formula, space group, theory, average Bader volume of Ni [Å³], average Bader volume of Al [Å³]
Ni3Al2, Fdd2, r²SCAN, 15.3, 5.9